{"formula": "tetragonal Cl2F5Tl3Zn2", "sg": "I4/mmm, no. 139", "xc": "r2SCAN+rVV10", "mean Bader basin volume (Tl) [Å³]": 25.3, "mean Bader basin volume (Zn) [Å³]": 9.1, "mean Bader basin volume (Cl) [Å³]": 26.9, "mean Bader basin volume (F) [Å³]": 12.7}
{"formula": "RaBi2O4", "sg": "C2/m", "xc": "r2SCAN+rVV10", "mean Bader basin volume (Ra) [Å³]": 26.4, "mean Bader basin volume (Bi) [Å³]": 24.0, "mean Bader basin volume (O) [Å³]": 15.6}
{"formula": "rhombohedral La2MnO6Zn", "sg": "R-3, no. 148", "xc": "r2SCAN+U", "mean Bader basin volume (La) [Å³]": 17.4, "mean Bader basin volume (Zn) [Å³]": 7.9, "mean Bader basin volume (Mn) [Å³]": 6.5, "mean Bader basin volume (O) [Å³]": 11.5}
{"formula": "orthorhombic ordered W0.5Mo0.5Rh", "sg": "Pmm2, no. 25", "xc": "r2SCAN", "mean Bader basin volume (W) [Å³]": 14.1, "mean Bader basin volume (Mo) [Å³]": 13.3, "mean Bader basin volume (Rh) [Å³]": 15.4}
{"formula": "CuInP2Se6", "sg": "P-31c", "xc": "r2SCAN+rVV10", "mean Bader basin volume (Cu) [Å³]": 13.2, "mean Bader basin volume (In) [Å³]": 16.9, "mean Bader basin volume (P) [Å³]": 15.0, "mean Bader basin volume (Se) [Å³]": 29.0}
{"formula": "TaNb14Rh", "sg": "P4/mmm", "xc": "r2SCAN", "mean Bader basin volume (Ta) [Å³]": 18.9, "mean Bader basin volume (Nb) [Å³]": 17.4, "mean Bader basin volume (Rh) [Å³]": 20.9}
{"formula": "Ca8Sn2Bi", "sg": "C2/m", "xc": "r2SCAN", "mean Bader basin volume (Ca) [Å³]": 23.4, "mean Bader basin volume (Sn) [Å³]": 64.7, "mean Bader basin volume (Bi) [Å³]": 66.5}
{"formula": "triclinic C13H13N5S", "sg": "P-1, no. 2", "xc": "r2SCAN+rVV10", "mean Bader basin volume (C) [Å³]": 10.0, "mean Bader basin volume (H) [Å³]": 5.6, "mean Bader basin volume (N) [Å³]": 16.6, "mean Bader basin volume (S) [Å³]": 33.0}
{"formula": "monoclinic Fe4H3O15P3", "sg": "C2/c, no. 15", "xc": "r2SCAN+U", "mean Bader basin volume (Fe) [Å³]": 7.7, "mean Bader basin volume (H) [Å³]": 2.0, "mean Bader basin volume (P) [Å³]": 2.7, "mean Bader basin volume (O) [Å³]": 14.7}
{"formula": "sarcopside-type nickel(II) phosphate", "sg": "P2_1/c, no. 14", "xc": "r2SCAN+U", "mean Bader basin volume (Ni) [Å³]": 9.2, "mean Bader basin volume (P) [Å³]": 2.8, "mean Bader basin volume (O) [Å³]": 13.2}
{"formula": "orthorhombic B2MgO7U", "sg": "Pbcm, no. 57", "xc": "r2SCAN", "mean Bader basin volume (Mg) [Å³]": 4.7, "mean Bader basin volume (U) [Å³]": 14.7, "mean Bader basin volume (B) [Å³]": 1.8, "mean Bader basin volume (O) [Å³]": 16.9}
{"formula": "orthorhombic BaClCoO2", "sg": "Cmcm, no. 63", "xc": "r2SCAN+U", "mean Bader basin volume (Ba) [Å³]": 25.5, "mean Bader basin volume (Co) [Å³]": 12.3, "mean Bader basin volume (O) [Å³]": 15.2, "mean Bader basin volume (Cl) [Å³]": 35.1}
{"formula": "monoclinic C2Cs2O6Pt", "sg": "C2/m, no. 12", "xc": "r2SCAN", "mean Bader basin volume (Cs) [Å³]": 36.2, "mean Bader basin volume (Pt) [Å³]": 22.7, "mean Bader basin volume (C) [Å³]": 3.3, "mean Bader basin volume (O) [Å³]": 15.2}
{"formula": "orthorhombic Rh2ScSi", "sg": "Cmcm, no. 63", "xc": "r2SCAN", "mean Bader basin volume (Sc) [Å³]": 9.9, "mean Bader basin volume (Rh) [Å³]": 18.9, "mean Bader basin volume (Si) [Å³]": 11.8}
{"formula": "Ca4RhAu3", "sg": "R-3m", "xc": "r2SCAN", "mean Bader basin volume (Ca) [Å³]": 13.5, "mean Bader basin volume (Rh) [Å³]": 30.4, "mean Bader basin volume (Au) [Å³]": 31.9}
{"formula": "NiPt5Zn6", "sg": "P2/m", "xc": "r2SCAN", "mean Bader basin volume (Ni) [Å³]": 12.2, "mean Bader basin volume (Pt) [Å³]": 18.3, "mean Bader basin volume (Zn) [Å³]": 10.3}
{"formula": "orthorhombic AuGeS3Sc", "sg": "Cmcm, no. 63", "xc": "r2SCAN", "mean Bader basin volume (Au) [Å³]": 23.7, "mean Bader basin volume (Sc) [Å³]": 10.1, "mean Bader basin volume (Ge) [Å³]": 16.4, "mean Bader basin volume (S) [Å³]": 25.0}
{"formula": "tetragonal GeNb14Ta", "sg": "P4/mmm, no. 123", "xc": "r2SCAN", "mean Bader basin volume (Ta) [Å³]": 18.8, "mean Bader basin volume (Nb) [Å³]": 17.6, "mean Bader basin volume (Ge) [Å³]": 20.7}
{"formula": "rhombohedral AuPt", "sg": "R-3m, no. 166", "xc": "r2SCAN", "mean Bader basin volume (Pt) [Å³]": 16.1, "mean Bader basin volume (Au) [Å³]": 16.5}
{"formula": "orthorhombic Ag4Ca2Sr", "sg": "Immm, no. 71", "xc": "r2SCAN", "mean Bader basin volume (Sr) [Å³]": 20.7, "mean Bader basin volume (Ca) [Å³]": 16.3, "mean Bader basin volume (Ag) [Å³]": 33.6}
{"formula": "orthorhombic NaGaO2 (sodium gallate)", "sg": "Pbca, no. 61", "xc": "r2SCAN", "mean Bader basin volume (Na) [Å³]": 8.7, "mean Bader basin volume (Ga) [Å³]": 9.0, "mean Bader basin volume (O) [Å³]": 17.0}
{"formula": "tetragonal Cu3Ga5Sr2", "sg": "P-4m2, no. 115", "xc": "r2SCAN", "mean Bader basin volume (Sr) [Å³]": 18.5, "mean Bader basin volume (Cu) [Å³]": 17.6, "mean Bader basin volume (Ga) [Å³]": 20.7}
{"formula": "monoclinic Ag2CaCl8Tl", "sg": "P2/m, no. 10", "xc": "r2SCAN+rVV10", "mean Bader basin volume (Tl) [Å³]": 18.1, "mean Bader basin volume (Ag) [Å³]": 18.0, "mean Bader basin volume (Ca) [Å³]": 13.1, "mean Bader basin volume (Cl) [Å³]": 29.9}
{"formula": "orthorhombic Al2W", "sg": "Cmcm, no. 63", "xc": "r2SCAN", "mean Bader basin volume (W) [Å³]": 29.5, "mean Bader basin volume (Al) [Å³]": 7.8}
{"formula": "PdAg2Zn3", "sg": "P4/mmm", "xc": "r2SCAN", "mean Bader basin volume (Pd) [Å³]": 17.0, "mean Bader basin volume (Ag) [Å³]": 17.8, "mean Bader basin volume (Zn) [Å³]": 12.5}
{"formula": "monoclinic GeSe4Sr2", "sg": "P2_1, no. 4", "xc": "r2SCAN+rVV10", "mean Bader basin volume (Sr) [Å³]": 19.8, "mean Bader basin volume (Ge) [Å³]": 14.7, "mean Bader basin volume (Se) [Å³]": 36.1}
{"formula": "orthorhombic AlNiRhY2", "sg": "Imm2, no. 44", "xc": "r2SCAN", "mean Bader basin volume (Y) [Å³]": 16.0, "mean Bader basin volume (Ni) [Å³]": 22.2, "mean Bader basin volume (Rh) [Å³]": 27.8, "mean Bader basin volume (Al) [Å³]": 14.9}
{"formula": "tetragonal Ga3Pt12Rh", "sg": "P4/mmm, no. 123", "xc": "r2SCAN", "mean Bader basin volume (Rh) [Å³]": 13.4, "mean Bader basin volume (Pt) [Å³]": 16.3, "mean Bader basin volume (Ga) [Å³]": 10.2}
{"formula": "monoclinic BaCr2O8Sr2", "sg": "C2, no. 5", "xc": "r2SCAN+U", "mean Bader basin volume (Ba) [Å³]": 22.6, "mean Bader basin volume (Sr) [Å³]": 16.4, "mean Bader basin volume (Cr) [Å³]": 7.4, "mean Bader basin volume (O) [Å³]": 14.5}
{"formula": "monoclinic C8H5ClO3", "sg": "P2_1/c, no. 14", "xc": "r2SCAN+rVV10", "mean Bader basin volume (C) [Å³]": 8.7, "mean Bader basin volume (H) [Å³]": 4.9, "mean Bader basin volume (O) [Å³]": 16.6, "mean Bader basin volume (Cl) [Å³]": 28.8}
{"formula": "monoclinic C6H14N2O9", "sg": "C2/c, no. 15", "xc": "r2SCAN+rVV10", "mean Bader basin volume (C) [Å³]": 6.2, "mean Bader basin volume (H) [Å³]": 3.2, "mean Bader basin volume (O) [Å³]": 17.4, "mean Bader basin volume (N) [Å³]": 12.9}
{"formula": "CaNiPd3O8", "sg": "R-3m", "xc": "r2SCAN+U", "mean Bader basin volume (Ca) [Å³]": 12.9, "mean Bader basin volume (Ni) [Å³]": 9.3, "mean Bader basin volume (Pd) [Å³]": 11.2, "mean Bader basin volume (O) [Å³]": 14.2}